compound	symmetry	case	functional	remark	result
a regular Ga atom (as a self-trapping site) near the interface of amorphous SiO2 on amorphous InGaZnO4	-	2.0 Å into the amorphous InGaZnO4 from interface 1, at a site bonded to 4 O, Fermi level at the VBM of amorphous InGaZnO4	r2SCAN meta-GGA	one site in one model; not checked against measurements	E_f(q = 0) relative to the neutral as-built site 0.00 eV
rhombohedral lanthanum aluminate	-	O vacancy, net spin 1 μB at charge +1 and 0 μB at charge 0	DD-r²SCAN + one-dimensional multiphonon theory with HSE06 coupling	such values missed their lab check badly, and real capture can be far faster	direct non-radiative multiphonon capture cross-section for electrons at 300 K, defect initially in charge state +1 4.1e-15 cm²
amorphous InGaZnO₄ with 6.9 OH/nm²	-	band of the Ga-O stretch of OH bonded to Ga (one mode per cell) at the reacting site after the step O-H* + O-ZnEt* → (O)2Zn* + C2H6 (earlier: ZnEt2 binds at O-H and loses Et as C2H6), 1.2 nm² cell	rev-vdW-DF2	such values missed their lab check in r2SCAN+rVV10; one small patch, and a learned potential made the glass; the product may have lower forms	harmonic wavenumber 584 cm-1
reaction Rh(C2H4)2(Cp)* → Rh(cyclo[CCHCHCHCH])(C2H4)2* + H* on Rh(211) precovered with 7.3 CO per nm²	-	1.78 nm² cell	harmonic transition-state theory on rev-vdW-DF2	this method missed its lab check on clean surfaces' barriers; may be too fast, as any rise to the separated fragments isn't counted	log10(reaction probability per collision from the gas) at 300 °C, site blocking by the layer ignored 0.0
hexagonal gallium nitride	-	Zn incorporated on the Ga sublattice neighboring Mn incorporated on the Ga sublattice, charge -1, spin 2, about Cs symmetry, nucleus: N with 1 Mn at 1.89 Å, 2 Ga at 1.91 Å and 1 Zn at 2.09 Å, 1.89 Å from the atom with the most spin	HSE06 hybrid DFT	the sign means little, as η is near 1	quadrupolar coupling constant CQ for nitrogen-14 1.13 MHz; asymmetry parameter η 0.96
Si3≡Si• dangling bond near the SiO₂/Si(001) interface	-	0.7 Å into the Si from interface 2, total charge 0, reaction: Si-F + H2O → Si-OH + HF	HISS	one path at one site in one model; not checked against measurements	energy of the reaction's starting structure, taking the isolated uncharged passivated site plus H₂O in vacuum as zero -0.10 eV; TS energy vs. isolated neutral passivated site + H₂O(g) 1.17 eV; final-state energy minus the summed energies of the separate neutral passivated site and gas-phase H₂O molecule 0.15 eV
the reaction Al(N(CH3)3)* → Al* + N(CH3)3* on Al/Ru-terminated RuAl(110)	-	-	r²SCAN+rVV10//rev-vdW-DF2	this method puts whole depositions too far uphill; the slab's lower magnetic state isn't used	reaction energy at infinite separation of the adsorbed species 0.23 eV
gaseous ScCp	-	name: (cyclopentadienyl)scandium	G0W0@ωB97X-D3(BJ)//ωB97X-D3(BJ)	not checked against measurements	BE of occupied level 7 (levels counted from the highest, degeneracies grouped) 17.6 eV; BE of occupied level 8 (levels counted from the highest, degeneracies grouped) 18.0 eV; BE of occupied level 9 (levels counted from the highest, degeneracies grouped) 22.5 eV; BE of occupied level 10 (levels counted from the highest, degeneracies grouped) 26.9 eV; BE of occupied level 11 (levels counted from the highest, degeneracies grouped) 36.6 eV; BE of occupied level 12 (levels counted from the highest, degeneracies grouped) 38.0 eV
reaction Ni(CH2CHCH2)(Cp)* → Ni(cyclo[CCHCHCHCH])(CH2CHCH2)* + H* on Al-terminated Ni2Al3(10-11)	-	-	harmonic transition-state theory on optB88-vdW//rev-vdW-DF2	the same calculation in rev-vdW-DF2 missed its lab check on barriers; an adsorbate's ring lies on the surface, and has nearly left its metal; the path may rise further; only an estimate, as no saddle converged	300 °C reverse rate constant per site at unit coverages, log10(k/s⁻¹) -11.6
titanium monosilicide	No. 62	vanadium impurity atoms dissolved, rich limits set by the pure elements or spontaneous vacancies, ignoring other compounds	r2SCAN meta-GGA	this method missed its lab check	equilibrium Ea for Ti-vacancy-assisted diffusion from the ground-state site, Ti-rich 6.59 eV; activation energy for Ti-vacancy-mediated diffusion at equilibrium under Si-rich conditions, referenced to the most stable site 4.98 eV
reaction vtms* → Si(CH3)2(CHCH2)* + CH3* on Al/Cu-terminated η2-CuAl(001) (axes b < c < a)	-	vtms: vinyltrimethylsilane, SiC5H12	harmonic transition-state theory on optB88-vdW//rev-vdW-DF2	the same calculation in rev-vdW-DF2 missed its lab check on barriers	log10 kf(200 °C) in s⁻¹ -4.2; log10 kf(300 °C) in s⁻¹ -1.3; log10 kf(400 °C) in s⁻¹ 0.8; 300 °C reverse rate constant per site at unit coverages, log10(k/s⁻¹) -3.4; log10 of the fraction of gas-phase collisions with the surface that lead to reaction at 300 °C -3.6
amorphous InGaZnO_x (In/Ga/Zn molar ratio 3/2/1)	-	In atom (with a share of the trapped electrons; neighbours O at 2.10, 2.15, 2.20 and 2.30 Å; nearest metal In at 2.84 Å; 2.21 Å from the defect) at an O vacancy holding one H (charge -1; as H on metal; the missing O was bonded to 1 In, 1 Ga and 1 Zn; nearest metals Zn at 1.9 Å, Ga at 1.9 Å, In at 2.2 Å, Ga at 3.2 Å and In at 3.7 Å)	r2SCAN meta-GGA	such values missed their lab check, which had only other elements; a learned potential made the glass; metals trap two of the electrons, and in HSE06 such forms are almost never as stable as charge +1	¹¹⁵In quadrupolar coupling constant C_Q -303 MHz; electric field gradient asymmetry parameter 0.88
thermal ALD of Ni on Ni(111) from NiCp2, then CH3CH2I, then H2	-	doses: 10 Pa for 2 s then 100 Pa for 10 s then 100 Pa for 10 s, with 5 s purges	a mean-field microkinetic model on optB88-vdW//rev-vdW-DF2 (worse than guessing on published processes)	this model missed its lab check; the model has no sink for the precursor's carbon, so any that stays limits growth	minimum temperature of the ALD window, scanned from 50 to 400 °C 275 °C
surface reaction CCCH₂CHC(O)O* + O* ⟶ CCCH₂CC(O)O* + OH* on the Ir(100) slab	-	-	rev-vdW-DF2	not checked against measurements	reaction energy at infinite separation of the adsorbed species -0.25 eV
SnO2 (P42/mnm) with V on 4.17% of the Sn sites (1.1×10²¹ cm⁻³)	-	periodic array of neutral dopants, at the undoped r2SCAN lattice, no spin-orbit coupling	TASK on r²SCAN geometries	not checked against measurements; other states lie between the host-like edges	calculated doping-induced band gap change between the host-like band edges 0.077 eV
OH-terminated α-cristobalite SiO₂(101) with 4.9 single Si-OH groups per nm²	-	band of the rock of CH2 bonded to C and O (mixed with the bend of OH bonded to C and Hf; skeletal bend at OH bonded to C and Hf; the 3rd highest in wavenumber of 3 such; one mode per cell) at the reacting site after the step O-HfCl3* + glycol → O-HfCl2(OCH2CH2OH)* + HCl (earlier: HfCl4 binds at O-H and loses Cl as HCl), 1.6 nm² cell	rev-vdW-DF2	not checked against measurements; the product may have lower forms	infrared intensity per cell for polarization perpendicular to the surface 1.0 km/mol